Computed values

1. Ti2WSi6 in #21: r²SCAN Ti 3d partial density of states at the Fermi level per eV per Ti atom 0.58, W 5d partial density of states at the Fermi level per eV per W atom 0.45, Si 3p partial density of states at the Fermi level per eV per Si atom 0.077